Simulation summary

According to DFT (PBEsol), HfTi5V2N4 (Pm) has a density of states within about 0.4 eV of the Fermi energy of 0.563 states/eV per atom, an isotropic shear modulus μ (Hill approximation) of 105.3 GPa, a polycrystalline Young's modulus (Hill) of 272.6 GPa and a ν (Hill average) of 0.294. According to revTPSS, HfZrAl (P63/mmc) has a density of states within about 0.4 eV of the Fermi energy of 0.879 states/eV per atom and a mixing enthalpy with respect to P63/mmc Zr2Al and P63/mmc Hf2Al of 11.31 meV per atom. At the hybrid DFT (HSE06) level, SrZn2AlSi (I4mm, No. 107) shows a density of states within about 0.4 eV of the Fermi energy of 0.194 states/eV per atom. According to DFT (r2SCAN), the Si_{Co} defect in PdCoO2 delafossite (1 in every 7 substituted) has a density of states within about 0.4 eV of the Fermi energy of 0.314 states/eV per atom. According to DFT (LDA), a sheet of WReSe2S2 has a density of states within about 0.4 eV of the Fermi energy of 0.421 states/eV per atom. At the rev-vdW-DF2 level, Nb3B2 (P4/mbm, No. 127) shows a density of states within about 0.4 eV of the Fermi energy of 0.317 states/eV per atom. According to DFT (LDA), Al5Ge (Cmmm, No. 65) has a density of states within about 0.4 eV of the Fermi energy of 0.401 states/eV per atom. At the DFT (PBEsol) level, GaAl3N2As2 (Cmm2, No. 35) shows a density of states within about 0.4 eV of the Fermi energy of 0.168 states/eV per atom.